First-principles data

| formula | symmetry | system | method | remark | yttrium-89 principal hyperfine coupling closest to zero [MHz] | intermediate-magnitude principal value of the ⁸⁹Y hyperfine tensor [MHz] | largest-magnitude principal component of A(⁸⁹Y) [MHz] |
|---|---|---|---|---|---|---|---|
| cubic Y2O3 | Ia-3 | Fe on Y's site, charge +1, spin 2, on the Y site with 6 O at a mean 2.28 Å, about Ci symmetry, nucleus: Y with 6 O at 2.23 to 2.33 Å, 4.01 Å from the atom with the most spin, mean of 2 alike | HSE06 | hardly checked against measurements for such a metal; the isotropic part lacks core polarization | -0.28 | -0.37 | -0.70 |